At the r²SCAN level, heavily Ge-doped diamond (Fd-3m, doping concentration 5.5 × 10²¹ cm⁻³, 3.12% of C lattice sites) (periodic array of neutral dopants, at the undoped r2SCAN lattice, no spin-orbit coupling) (remark: not checked against measurements) shows a shift of the valence band edge on doping (aligned at the host's cores) of 0.345 eV, a spectral weight kept by the valence band edge of 85 %, a share of the valence band edge on Ge of 9.0 %, a shift of the conduction band edge on doping (aligned at the host's cores) of 0.002 eV, a spectral weight kept by the conduction band edge of 93 % and a share of the conduction band edge on Ge of 7.7 %.